Zr2InC (R-3m), neutral In vacancy, 52-atom cell, from the pure elements by r2SCAN+SOC -> ΔEf 2.36 eV
BiSb5Se3Te6 (P3m1, No. 156), neutral antisite Se on the Te sublattice (site 5 of 6), 45-atom cell, μi = μi(pure element) by r2SCAN+D3(BJ) -> ΔEf -0.13 eV
Cu3AgSr2P4 (P-4m2, No. 115), neutral native Ag interstitial, 30-atom cell, μi = μi(pure element) by LDA (remark: doubtful: it includes the strain energy of another functional's geometry) -> ΔEf 1.41 eV
Ru3MoV2 (P4/mmm, No. 123), neutral antisite vanadium on the Ru sublattice (14-fold site), 24-atom cell, μi = μi(pure element) by PET-OMAD-S (machine-learned potential) -> ΔEf -0.35 eV
SrRh6GeAs3 (P-6m2), neutral As-on-Rh antisite (12-fold site), 33-atom cell, from the pure elements by r²SCAN -> ΔEf 2.36 eV
AgNiLa2 (P21/m, No. 11), neutral antisite Ag on the La sublattice (next to 3 Ag and 4 Ni), 32-atom cell, μi = μi(pure element) by SG4 (remark: doubtful: it includes the strain energy of another functional's geometry) -> ΔEf 1.18 eV
Ru2CeGe2 (I4/mmm, No. 139), neutral Ce vacancy defect, 25-atom cell, μi = μi(pure element) by MACE-MPA-0 (machine-learned potential) -> ΔEf 4.18 eV
InSr2SbO6 (C2/m, No. 12), neutral O vacancy defect (4-fold site), 30-atom cell, μi = μi(pure element) by HSE06 (remark: doubtful: it includes the strain energy of another functional's geometry) -> ΔEf 3.90 eV
Ta2Ba3NaO9 (P-3m1, No. 164), neutral O vacancy defect (next to 1 Ta), 45-atom cell, μi = μi(pure element) by HSE06 (remark: doubtful: it includes the strain energy of another functional's geometry) -> ΔEf -2.68 eV
Ga6InP3Sb4 (Cm, No. 8), neutral antisite Sb on the Ga sublattice (site 1 of 6), 42-atom cell, μi = μi(pure element) by SevenNet-0 (machine-learned potential) -> ΔEf 0.82 eV
CdAuCsSe2 (C2/m, No. 12), neutral antisite Cd on the Au sublattice, 30-atom cell, μi = μi(pure element) by GGA-PBEsol -> ΔEf 0.66 eV
ordered Ba0.5Sr0.5Zn (R3m, No. 160), neutral Zn vacancy defect (site 1 of 2), 28-atom cell, μi = μi(pure element) by SOGGA (remark: doubtful: it includes the strain energy of another functional's geometry) -> ΔEf 0.88 eV
SnPd5Se (P4/mmm, No. 123), neutral antisite Se on the Pd sublattice (12-fold site), 28-atom cell, μi = μi(pure element) by PET-OMat-S (machine-learned potential) -> ΔEf 1.41 eV
Al2InPd8 (P-1, No. 2), neutral Al vacancy defect, 33-atom cell, μi = μi(pure element) by r²SCAN -> ΔEf 3.20 eV
LaAuO3 (P21/m), neutral La-on-Au antisite, 30-atom cell, from the pure elements by GGA-PBEsol -> ΔEf -6.28 eV
Al3GaAs2Sb2 (R3m, No. 160), neutral Al vacancy defect (site 3 of 3), 32-atom cell, μi = μi(pure element) by SG4 (remark: doubtful) -> ΔEf 1.90 eV
In3NiY3Si2 (P31m, No. 157), neutral native Si interstitial, 27-atom cell, μi = μi(pure element) by PET-OMAD-S (machine-learned potential) -> ΔEf 2.43 eV
Bi2ZnSr6 (P31m, No. 157), neutral Sr vacancy defect (4-fold site), 27-atom cell, μi = μi(pure element) by r2SCAN+rVV10 (remark: doubtful: it includes the strain energy of another functional's geometry) -> ΔEf 0.62 eV
SnLa4SbSe2 (P2/m, No. 10), neutral La vacancy defect (next to 1 Sb, 3 Se and 2 Sn), 32-atom cell, μi = μi(pure element) by LDA (remark: doubtful: it includes the strain energy of another functional's geometry) -> ΔEf 4.08 eV
ZrRh2Cu (P4/mmm), neutral Rh vacancy, 32-atom cell, from the pure elements by r²SCAN -> ΔEf 1.77 eV
Al3In4Sb7 (Cm, No. 8), neutral Al vacancy defect (site 1 of 3), 42-atom cell, μi = μi(pure element) by GGA-PBEsol (remark: doubtful) -> ΔEf 2.10 eV
ReTa2S5Se (Cm, No. 8), neutral native S interstitial, 36-atom cell, μi = μi(pure element) by optB88-vdW (remark: doubtful: it includes the strain energy of another functional's geometry) -> ΔEf 2.41 eV
Ga8Te3SeS4 (P1, No. 1), neutral native Te interstitial, 32-atom cell, μi = μi(pure element) by PBEsol+D3(BJ) (remark: doubtful: it includes the strain energy of another functional's geometry) -> ΔEf 1.28 eV
Zn2Ir4TiHf (P4/mmm, No. 123), neutral antisite Ti on the Ir sublattice, 32-atom cell, μi = μi(pure element) by HSE06 (remark: doubtful: it includes the strain energy of another functional's geometry) -> ΔEf 2.11 eV
Sn7CdO8 (Amm2, No. 38), neutral Sn vacancy defect (site 5 of 5), 32-atom cell, μi = μi(pure element) by SCAN+rVV10 (remark: doubtful: it includes the strain energy of another functional's geometry) -> ΔEf 3.68 eV
SnGe8Si3 (Cm, No. 8), neutral antisite Ge on the Si sublattice (next to 3 Ge and 1 Si), 24-atom cell, μi = μi(pure element) by PET-OMat-S (machine-learned potential) -> ΔEf -0.04 eV
Pd4BaB (Pnma, No. 62), neutral native Pd interstitial, 24-atom cell, μi = μi(pure element) by AM05 (remark: doubtful: it includes the strain energy of another functional's geometry) -> ΔEf 2.36 eV
AgPdY2 (P4/mmm, No. 123), neutral Pd vacancy defect, 32-atom cell, μi = μi(pure element) by GGA-PBEsol -> ΔEf 2.21 eV
ordered BaSe0.25Te0.75 (Cmmm, No. 65), neutral Te vacancy defect (site 2 of 2), 32-atom cell, μi = μi(pure element) by r²SCAN (remark: doubtful) -> ΔEf 4.52 eV
Cu4AuSi (C2/m, No. 12), neutral Si vacancy defect, 24-atom cell, μi = μi(pure element) by GGA-PBEsol (remark: doubtful) -> ΔEf 0.75 eV
Hg2Cd5Se7 (P1, No. 1), neutral Hg vacancy defect (site 1 of 2), 28-atom cell, μi = μi(pure element) by PET-OMat-S+D3(BJ) (machine-learned potential) -> ΔEf 2.33 eV
Sr7H12Br2 (P-6, No. 174), neutral H vacancy defect (14-fold site), 63-atom cell, μi = μi(pure element) by HSE06 -> ΔEf 1.20 eV